First-principles data

PBEsol run on Ti on Si's site in a stack of amorphous SiO2 between Ru(0001) electrodes with 1.1 more O per nm², 2.6 Å from the electrode's outer plane at interface 1, at a site bonded to 4 O, 10.5×10¹³ per cm² (remark: one site in one model; another form of the defect shifts it differently; only its sign was checked against measurements) finished: shift of the metal/oxide barrier for electrons (positive toward higher effective work function) = 0.23 eV
scalar-relativistic MP2 run on isolated neutral In–Os diatomic system, lowest potential curve found, separated-atom asymptote set to zero (remark: not checked against measurements; lacks spin-orbit coupling, which matters here; less sure, as one determinant describes the pair poorly) finished: interaction energy at a separation of 1.5 Å = 32.88 eV, interaction energy at a separation of 2 Å = 1.712 eV
r2SCAN run on H_O (one H on an O site) in amorphous In-Ga-Zn oxide with In:Ga:Zn = 1:3:2, site-averaged, Fermi level at the conduction band minimum (n-type limit), ½O2 and ½H2 references (remark: a learned potential made the glass; not checked against measurements) finished: charged-state formation energy (q = +1) = 3.67 eV
PBEsol run on a 3-atom Mn cluster on bare cubic TaN(100), distorted, lowest flat-lying form (remark: a soft, vacancy-free slab, unlike the real crystal) finished: min. d(Mn–Mn), intracluster = 2.72 Å, shortest bond length to surface N = 1.89 Å, cluster charge by Bader (QTAIM) partitioning = 0.58 e, total Hirshfeld spin moment of the cluster = 11.5 μ_B, cluster adhesion energy referenced to the unrelaxed gas-phase cluster in its supported shape (positive means bound) = 7.38 eV
PBEsol run on Zn and Sn co-doped wurtzite GaN (4.17% and 4.17% of cation sites, respectively), zero stress, one Ga44Zn2Sn2N48 special quasirandom structure (SQS) (remark: not checked against measurements) finished: cell parameter a = 3.198 Å, unit-cell edge c = 5.209 Å
ωB97X-D3(BJ) run on gaseous WOCl2⁺, doublet, cation of: dichlorooxotungsten finished: Hirshfeld charge of the tungsten atom = 0.95 e, Hirshfeld charge of the oxygen atom = -0.16 e, Hirshfeld charge on each Cl atom = 0.10 e, Hirshfeld spin population ρ_spin(W) = 0.97, Hirshfeld spin population ρ_spin(O) = -0.02, Hirshfeld atomic spin population of each Cl = 0.02
transition-state theory on rev-vdW-DF2//r²SCAN+rVV10 run on bare Rh(111), reaction HfCl4 → HfCl3* + Cl* (dissociative adsorption), 0.99 nm² cell (remark: r2SCAN+rVV10 missed its lab check on barriers; its electronic state is in doubt; r2SCAN+rVV10's magnetism here may be an artefact) finished: log10(k/s⁻¹) from the adsorbed state at 100 °C = 10.6, log10(k/s⁻¹) from the adsorbed state at 200 °C = 11.0, log10(k/s⁻¹) from the adsorbed state at 300 °C = 11.3, log10(k/s⁻¹) from the adsorbed state at 400 °C = 11.5
rev-vdW-DF2 run on CH3 adsorbed on Si-terminated IrSi(011) (axes b < a < c) precovered with 3.2 (Cp) per nm², A = 1.57 nm² (remark: this method missed its lab check on clean surfaces; the clean surface's cell may differ in width) finished: ΔE_ads relative to the clean surface (positive = weaker adsorption) = 0.54 eV
r²SCAN+rVV10//rev-vdW-DF2 run on the reaction Ru(CH3)Cp(CO)2(g) + 1/3 CH3OH(g) + 37/6 O2(g) → Ru(s) + 19/3 CO2(g) + 2 CO(g) + 14/3 H2(g) (remark: this method missed its lab check, putting depositions too far uphill) finished: ΔE_rxn (electronic) = -22.00 eV, ΔG at 200 °C with each gas at 1 bar = -25.80 eV, ΔG at 300 °C with each gas at 1 bar = -26.44 eV, ΔG at 400 °C with each gas at 1 bar = -27.08 eV
HSE06-D3(BJ)//r²SCAN+rVV10 run on HfF4 in amorphous form, ligand transfer F* + SiHCl(CH3)2 → Cl* + SiHF(CH3)2, which hands Cl to a top Hf atom (originally bonded to 6 F), cell area 1.39 nm² (remark: r2SCAN+rVV10 missed its lab check on barriers; one site of one small amorphous model) finished: Ea from the adsorbed state = 0.61 eV, saddle-point energy relative to the separated reactants = -0.24 eV, reverse activation energy from the adsorbed products = 0.75 eV, effective activation energy Ea,eff (largest uphill climb from any state to a later one, desorption included) = 0.79 eV
r2SCAN run on single interstitial Co atom in a-GeSe2, defect charge +2, EF at mid-gap, mean over cells (lowest-energy site in each) (remark: not checked against measurements; a learned potential made the glass; the guest binds to a flaw of the glass in some cells) finished: solution energy with respect to elemental bulk Co = 0.92 eV, solution energy relative to a free cobalt atom = -3.71 eV
transition-state theory on optB88-vdW//r²SCAN+rVV10 run on amorphous Al2O3 with 7.2 OH per nm², reaction O-[C3H9Si]* + Mo(NtBu)2(NMe2)2 → O-Mo(NtBu)2(NMe2)* + [C3H9Si]NMe2 (Mo(NtBu)2(NMe2)2 = bis(tert-butylimido)bis(dimethylamido)molybdenum) at a full inhibitor layer of (dimethylamino)trimethylsilane (bound by SiMe3(NMe2) + H* → SiC3H9* + C2H7N; 2.7 per nm²), less one molecule per cell,, 1.11 nm² cell, gas at 10 Pa (remark: not checked against measurements; crowded by its periodic images; one patch of a glass that a learned potential made; the slab has a lower form; with estimated vibrations) finished: log10 of the rate constant from the adsorbed state in s⁻¹ at 250 °C = -6.8
PBE0-D3(BJ)//ωB97X-D3(BJ) run on dissociative (e,2e) ionization of gas-phase RuCl2(CO)2 to CO⁺ and neutral RuCl2(CO) (remark: not checked against measurements) finished: thermochemical onset at 0 K = 15.66 eV
r²SCAN-D4//ωB97X-D3(BJ) run on dissociative (e,2e) reaction of gas-phase RuF2(CO)2 leading to neutral RuF(CO)2 and the F⁺ ion (remark: not checked against measurements; a ground state's spin is unsure) finished: thermochemical onset at 0 K = 20.99 eV
harmonic transition-state theory on optB88-vdW//rev-vdW-DF2 run on Al(CH3CH(CH2)CH3)2(ad) → Al(CH3CH(CH2)CH3)(ad) + CH3CH(CH2)CH3(ad) on IrAl(110) (Al/Ir-terminated) (remark: the same calculation in rev-vdW-DF2 missed its lab check on barriers) finished: log10 of the forward rate constant in s⁻¹ at 200 °C = 7.1, log10 of the forward rate constant in s⁻¹ at 300 °C = 8.1, log10 of the forward rate constant in s⁻¹ at 400 °C = 8.9, log10 of the reverse reaction rate per site in s⁻¹ at unit coverages and 300 °C = 6.8
HSE06 run on Heusler SnCuRh2 in Fm-3m, r2SCAN-relaxed structure finished: ρ₀λ product (constant mean free path approximation) = 13.1 ×10⁻¹⁶ Ω m²
PBEsol on r²SCAN geometries run on an extra Zr atom in amorphous Ti37Al27C36, relaxed from the largest voids, mean over sites (remark: not checked against measurements; a learned potential made the glass; the glass settled further at some sites) finished: solution energy with respect to elemental bulk Zr = -0.93 eV
PBE0-D4//rev-vdW-DF2 run on solid Al(C7H13N2)(Me)2 (C7H13N2 has SMILES CN=C(C)C=C(C)[N-]C), molecular crystal, space group Pmmn, 2 formula units per primitive cell (remark: the same calculation in rev-vdW-DF2 missed its lab check on differences between like compounds; melting and decomposition are ignored; this method overstates metal-organics' vapor pressures, on average over tenfold) finished: log₁₀[p_vap(25 °C)/Pa] = 0.8, log₁₀[p_vap(50 °C)/Pa] = 2.0, log₁₀[p_vap(100 °C)/Pa] = 3.8, log₁₀[p_vap(150 °C)/Pa] = 5.3, T_sub at a vapor pressure of 1 Torr = 327 K
r2SCAN run on wurtzite-type ZnO with beryllium substituted on 16.7% of the cation sites, zero stress, one Zn40Be8O48 special quasirandom structure (SQS) (remark: not checked against measurements) finished: static relative permittivity εr normal to c at constant strain = 8.70, ε33^S (static) = 9.61
PBEsol run on Nb2 cluster adsorbed on clean TiN(100), most favorable adsorption geometry found, cluster unreacted with the surface (remark: the same calculation in r2SCAN+rVV10 missed its lab check) finished: cluster binding energy per atom vs. separated adatoms on the surface (positive = bound) = 1.48 eV, energy to remove one atom from the cluster as an isolated adatom = 2.96 eV, formation energy per atom with respect to bulk metal = 2.25 eV
DD-PBE0 on HSE06 geometries run on quartz (silicon(IV) oxide) in P3221, Au(i) center, charge +2, spin 1/2, about C2 symmetry, nucleus: Si with 4 O at 1.57 to 1.70 Å, 2.88 Å from the atom with the most spin, mean of 2 alike (remark: the isotropic part lacks core polarization) finished: ²⁹Si isotropic hf coupling (Axx + Ayy + Azz)/3 = 5.32 MHz, ²⁹Si anisotropic hyperfine parameter b (with A∥ = a + 2b) = 0.33 MHz
r²SCAN-D4/SMD//B3LYP-D4 run on aqueous cleavage of the Si-O bond of Si(OH)2-O in the ring Si(OH)2O(Si(OH)2O)2 (a cluster model of strained SiO2) by water (helped by H3PO4), 3 added explicit waters, c(etchant) = 1 mol/L, direct no-adduct path instead of the lowest path located (remark: this method missed its lab check) finished: Gibbs free energy of activation ΔG‡ at 25 °C for the greatest climb from the reactants or any previously reached minimum = 74.8 kJ mol⁻¹
HSE06 ΔSCF run on HfO2/SiO2 on Si(110), Si atom (bonded to 3 O at 1.61 to 1.68 Å and 1 Si at 2.36 Å; 1.4 Å from the defect's centre; 1.3 Å into the amorphous SiO2 from the SiO2/HfO2 interface nearest the channel's upper face) at an O vacancy (charge 0; 1.6 Å into the amorphous SiO2 from the SiO2/HfO2 interface nearest the channel's upper face) in a stack (remark: atoms' shifts narrowly missed their lab check; one small model of the interface; the frozen core made Si's shifts 12% too large in test molecules) finished: Si 2p binding energy shift with respect to the same atom without the defect = -0.58 eV
rev-vdW-DF2 run on dissociation of adsorbed CH2NH2 into adsorbed CHNH2 and an adsorbed H atom on Ni-terminated δ-Ni2Si(100) (axes b < a < c) (remark: not checked against measurements) finished: reaction energy at infinite separation of the adsorbed species = 0.36 eV